Calculated properties

CoZn2Sn in P42/mnm by r2SCAN+rVV10 => calculated density 7.67 g cm⁻³, formation energy with respect to competing phases 133 meV/atom, cohesive energy per atom 2.88 eV/atom, DOS at the Fermi level 0.20 per eV per atom